Simulation summary

HgCu2SiTe4 (Pmn2_1) by r2SCAN meta-GGA → formation energy -0.15 eV per atom
PtPd3K4Rb2Cs2Te8 (P1) by SCAN+rVV10 (remark: doubtful: it includes the strain energy of another functional's geometry) → formation energy -0.92 eV per atom
PdLiRbF6 (P312) by DFT-LDA (remark: doubtful: it includes the strain energy of another functional's geometry) → formation energy -2.28 eV per atom
ordered BeCu2Sn0.5Ge0.5S4 (C2) by MS2 (remark: doubtful: it includes the strain energy of another functional's geometry) → formation energy -0.53 eV per atom
Mo2Ge3 (C2/m) by r2SCAN meta-GGA → formation energy 0.12 eV per atom
In2Au3PdNi3 (Cm) by DFT (PBEsol) → formation energy -0.13 eV per atom
Al2GaP3 (P31m) by DFT (PBEsol) → formation energy -0.52 eV per atom
Ti5Mo (P-1) by DFT-LDA (remark: doubtful: it includes the strain energy of another functional's geometry) → formation energy -0.01 eV per atom
TiAu2Zn2 (Cmcm) by vdW-DF-cx (remark: doubtful: it includes the strain energy of another functional's geometry) → formation energy -0.32 eV per atom
ordered TaW0.5Mo0.5C2 (P3m1) by SG4 (remark: doubtful: it includes the strain energy of another functional's geometry) → formation energy -0.23 eV per atom
IrMg2Si2 (P4/mbm) by HSE06 hybrid DFT (remark: doubtful: it includes the strain energy of another functional's geometry) → formation energy -0.54 eV per atom
Ti3PbO7 (P2_1/m) by DFT (PBEsol) → formation energy -2.83 eV per atom
ordered W0.5Mo0.5SSe (P2/m), two-dimensional structure, 1 layer by PET-MAD-S 1.6+D3(BJ) (machine-learned potential) → formation energy -0.77 eV per atom
Sc6Ir5 (Immm) by r2SCAN meta-GGA → formation energy -1.06 eV per atom
Li9Sb2As (Immm) by r2SCAN meta-GGA → formation energy -0.75 eV per atom
CdHg3S3Se (Amm2) by WC (remark: doubtful: it includes the strain energy of another functional's geometry) → formation energy -0.30 eV per atom
Cu2AgSrSb2 (P-3m1) by DFT (PBEsol) → formation energy -0.31 eV per atom
ordered MgGeP0.5SbAs0.5 (C2) by PBEsol+D3 → formation energy -0.12 eV per atom
La4AgAu3Si4 (Imm2) by r2SCAN meta-GGA → formation energy -0.86 eV per atom
VNbHf4Ge4 (P4/m) by PET-OMat-S (machine-learned potential) → formation energy -0.64 eV per atom
Ni2Cu3Rh3 (Amm2) by DFT-LDA (remark: doubtful: it includes the strain energy of another functional's geometry) → formation energy 0.15 eV per atom
CuAgLiPS4 (Aem2) by r2SCAN meta-GGA → formation energy -0.58 eV per atom
As2Se3 (C2/m) by PBEsol+D3(BJ) (remark: doubtful: it includes the strain energy of another functional's geometry) → formation energy -0.05 eV per atom; vs measured: As2Se3 (monoclinic, P21/c): formation enthalpy = -102.5 kJ/mol (298.15 K)
In2Sc4LuY3N10 (C2) by HSE06 hybrid DFT → formation energy -1.52 eV per atom
Bi4Sb2S2Te7 (P1) by rVV10 → formation energy -0.23 eV per atom
GaNi2Fe4Mn (Amm2) by DFT (PBEsol) (remark: doubtful) → formation energy -0.08 eV per atom
Cs3Rb2AuBi2 (R-3m) by DFT (PBEsol) → formation energy -0.42 eV per atom
MnPt3Cu (Cmcm) by DFT (PBEsol) (remark: not the ground state) → formation energy -0.24 eV per atom
Cr3TiTe8 (R-3m) by TM (remark: doubtful: it includes the strain energy of another functional's geometry) → formation energy -0.35 eV per atom
SnAg6SO8 (I4_1/amd) by DFT (PBEsol) → formation energy -0.70 eV per atom
La2Mg6Ge3 (P-62m) by TM (remark: doubtful: it includes the strain energy of another functional's geometry) → formation energy -0.46 eV per atom
InZnBa3Ge2 (C2/c) by DFT-LDA (remark: doubtful: it includes the strain energy of another functional's geometry) → formation energy -0.53 eV per atom